Simulation summary

PET-OMAD-S (machine-learned potential) gives Ca3S8SnSr3 (space group R-3m) a polycrystalline shear modulus in the Voigt-Reuss-Hill approximation of 29.97 GPa, a VRH Young's modulus of 74.79 GPa, a c11 of 85.55 GPa, a c12 of 28.06 GPa, a c13 of 32.89 GPa and a c33 of 86.31 GPa. r2SCAN predicts that FeGa (space group Pm-3m) has a formation energy of 0.11 eV atom⁻¹. r2SCAN predicts that AgBa2CuSb2 (space group P-6m2) has a volume of 30.7 Å³/atom. PBEsol predicts that Fe3GeZr8 (space group P422) has a near-Fermi-level density of states (DOS, window half-width ≈ 0.4 eV) of 1.317 states/eV per atom, a spin polarization near E_F of -3.14 %, a polycrystalline shear modulus in the Voigt-Reuss-Hill approximation of 25.59 GPa, a VRH Young's modulus of 71.38 GPa, a c11 of 163.8 GPa and a c12 of 104.3 GPa. SG4 predicts that F5GaK2 (space group P4/mmm) (remark: without LO-TO splitting) has a highest optical phonon frequency at Γ of 505 cm⁻¹. r²SCAN+rVV10 gives HfSe2Te2Zr (space group P3m1) a near-Fermi-level density of states (DOS, window half-width ≈ 0.2 eV) of 0.104 states/eV per atom. HSE06 predicts that As3CuGePb (space group P1) has a ΔH_mix relative to CuGe2As3 (Cc) and CuPb2As3 (Cc) of 7.330 meV/atom. PBEsol predicts that Ag4Te4Ti (space group I-42m) has a volume of 28.0 Å³/atom.